Calculations on ZrPtSSe3 in Cm with sX-LDA yield a calculated band gap of 0.57 eV.

Calculations on wolframite InTaO4 in P2/c with GW (G0W0@HSE06) yield a calculated band gap of 5.80 eV.

With PBEsol, we obtain for the (11-20) surface of rhombohedral CoAuO2 in #166 (film 12.9 angstroms in thickness) a calculated band gap of 0.00 eV.

With r2SCAN, we obtain for orthorhombic WSO2 in #65 a calculated band gap of 0.00 eV.

Calculations on the (100) surface of tetragonal Ir2TiCaGe in #119 (film 8.1 angstroms in thickness) with HSE06 yield a calculated band gap of 0.00 eV.

Calculations on the (11-20) surface of rhombohedral Cd3MgS2Se2 in #160 (film 6.3 angstroms in thickness) with HSE06 yield a calculated band gap of 2.75 eV.

Calculations on the (100) surface of orthorhombic Mo2WTa3 in #65 (film 6.9 angstroms in thickness) with PBEsol yield a calculated band gap of 0.00 eV.

With HSE06, we obtain for monoclinic Ga2ZnCu2Se4S in #8 a calculated band gap of 1.07 eV.

With LDA, we obtain for chalcopyrite CdSiSb2 a calculated band gap of 0.24 eV.

Calculations on the (0001) surface of ZrTi6Ge4 in R-3m (14.0 Å film) with r2SCAN+SOC yield a calculated band gap of 0.00 eV.

With HSE06, we obtain for the (101) surface of tetragonal Ga2PdSc3 in #123 (film 6.3 angstroms in thickness) a calculated band gap of 0.00 eV.

With HSE03, we obtain for the (001) surface of Sc8Ta in I4/mmm (6.7 Å film) a calculated band gap of 0.00 eV.

Calculations on the (100) surface of orthorhombic Al2BP3 in #44 (film 5.4 angstroms in thickness) with HSE06 yield a calculated band gap of 0.90 eV.

With vdW-DF-cx, we obtain for SrZn2AlGe in C2 a calculated band gap of 0.00 eV.

With PBEsol+DMFT, we obtain for a (001) film of TaRh (about 11 Å thick ({0001} on the underlying hexagonal axes), with Co for the outermost Rh) a calculated band gap of 0.00 eV.

Calculations on hexagonal WHfN2 in #174 with LAK yield a calculated band gap of 0.00 eV.

Calculations on the (10-11) surface of rhombohedral Co3Rh2 in #166 (film 4.5 angstroms in thickness) with r2SCAN yield a calculated band gap of 0.00 eV.

Calculations on the (100) surface of monoclinic Zn3NiY in #11 (film 12.1 angstroms in thickness) with r2SCAN-L yield a calculated band gap of 0.00 eV.

With LDA, we obtain for tetragonal Ru6NbTa in #123 a calculated band gap of 0.00 eV.

With WC, we obtain for Ba2Mg2BiAsH2 in P21/m a calculated band gap of 0.82 eV.

With PBEsol, we obtain for the (100) surface of monoclinic In5Ag4 in #12 (film 15.0 angstroms in thickness) a calculated band gap of 0.00 eV.

Calculations on the (010) surface of monoclinic WTi2 in #11 (film 4.5 angstroms in thickness) with HSE06 yield a calculated band gap of 0.00 eV.

With HISS, we obtain for a sheet of triclinic Au2SnF8 in #2 (2L) a calculated band gap of 3.94 eV.

With HSE06, we obtain for the (010) surface of orthorhombic Ni2CoTe2 in #72 (film 5.2 angstroms in thickness) a calculated band gap of 0.00 eV.